At the PBEsol+DMFT level, ZnCu2Mn (space group P4/mmm, no. 123) (-1% biaxial strain in the (001) plane) shows a maximum long-time d-shell magnetic moment in the paramagnetic phase of 3.221 μB and a largest instantaneous d-electron local moment of 3.429 μB. According to PBEsol+DMFT, Co5Fe (space group Cmmm, no. 65) has a maximum long-time d-shell magnetic moment in the paramagnetic phase of 1.756 μB, a largest instantaneous d-electron local moment of 2.364 μB and a mass enhancement m*/m of 2.424. According to PBEsol+DMFT, C10H22MnN4O16P4 (space group P-1) (at 2.5 GPa) has a maximum long-time d-shell magnetic moment in the paramagnetic phase of 4.854 μB and a largest instantaneous d-electron local moment of 4.868 μB. At the PBEsol+DMFT level, FeNi6Cu (space group P4/mmm) shows a maximum long-time d-shell magnetic moment in the paramagnetic phase of 2.421 μB and a largest instantaneous d-electron local moment of 2.684 μB.